formula  case  functional  remark  result
gaseous PtMe  name: methylplatinum  CCSD(T)//ωB97X-D3(BJ)  not checked against measurements  vertical ionization energy 8.92 eV
gaseous GeCl(OH)3  name: chlorotrihydroxygermane  ωB97M-V//ωB97X-D3(BJ)  not checked against measurements  vertical ionization energy 11.93 eV; adiabatic ionization energy 11.02 eV; adiabatic electron affinity 0.88 eV; anion vertical detachment energy 3.24 eV
gaseous Sc(OMe)  name: methoxoscandium  PBE0-D3(BJ)//ωB97X-D3(BJ)  not checked against measurements; not a one-electron transition, so may not be a spectrum's first strong band  vertical ionization energy 5.97 eV
gaseous GaBr2  name: gallium dibromide  B2GP-PLYP-D3(BJ)//ωB97X-D3(BJ)  not checked against measurements  vertical ionization energy 8.81 eV; adiabatic ionization energy 7.78 eV; vertical electron affinity 2.41 eV; adiabatic electron affinity 3.07 eV; anion vertical detachment energy 3.59 eV
gaseous MoO2Cl(NH2)  name: amidochlorodioxomolybdenum  CCSD(T)//ωB97X-D3(BJ)  not checked against measurements  vertical ionization energy 10.85 eV; adiabatic ionization energy 10.31 eV; vertical electron affinity 0.67 eV
gaseous GaOI  name: iodooxogallium  PBE0-D3(BJ)//ωB97X-D3(BJ)  not checked against measurements  vertical ionization energy 9.68 eV; adiabatic ionization energy 9.47 eV; adiabatic electron affinity 1.95 eV
gaseous SeS  name: selenium monosulfide  CCSD(T)//ωB97X-D3(BJ)  not checked against measurements  vertical ionization energy 9.02 eV; adiabatic ionization energy 9.04 eV; vertical electron affinity 1.62 eV; anion vertical detachment energy 1.88 eV
gaseous GeCl2(NMe3)  name: dichloro(trimethylamine)germanium  B2GP-PLYP-D3(BJ)//ωB97X-D3(BJ)  not checked against measurements  vertical ionization energy 8.77 eV; adiabatic ionization energy 8.13 eV; adiabatic electron affinity (the anion is in loosely held pieces) 0.39 eV; anion vertical detachment energy (the anion is in loosely held pieces) 1.78 eV
gaseous YOBr  name: bromooxoyttrium  r2SCAN-D4//ωB97X-D3(BJ)  not checked against measurements  vertical ionization energy 8.92 eV; adiabatic ionization energy 8.76 eV; vertical electron affinity 1.30 eV; adiabatic electron affinity 1.41 eV; anion vertical detachment energy 1.44 eV
gaseous Ni(CO)3(CNMe)  name: tricarbonyl(methyl isocyanide)nickel  PBE0-D3(BJ)//ωB97X-D3(BJ)  not checked against measurements; the double hybrid and the other functionals disagree  vertical ionization energy 7.59 eV; adiabatic ionization energy 7.13 eV
gaseous GaBr3(PMe3)  name: tribromo(trimethylphosphine)gallium  B2GP-PLYP-D3(BJ)//ωB97X-D3(BJ)  not checked against measurements  vertical ionization energy 9.35 eV; adiabatic ionization energy 8.95 eV; adiabatic electron affinity 0.80 eV; anion vertical detachment energy 2.31 eV
gaseous InH3(NCMe)  name: (acetonitrile)trihydridoindium  CCSD(T)//ωB97X-D3(BJ)  not checked against measurements  vertical ionization energy 9.43 eV; adiabatic ionization energy (the cation is in loosely held pieces) 8.44 eV; adiabatic electron affinity (the anion is in loosely held pieces) 0.46 eV; anion vertical detachment energy (the anion is in loosely held pieces) 1.60 eV